Computed values

monoclinic PdGeSe3 (C2/m), Cl atom occupying a Se lattice site (site 1 of 3), substitution level 1/18 by HSE06 (remark: doubtful: it includes the strain energy of another functional's geometry) → substitution energy E_sub 0.86 eV